Calculations on Co2NiAl6 (P-3m1) with DFT (LDA) yield a V/N of 14 Å³ per atom.
With PET-OMat-S (machine-learned potential), we obtain for Ga5AlN5P (Cm) (-0.5% uniaxial strain along [010]) a V/N of 13 Å³ per atom.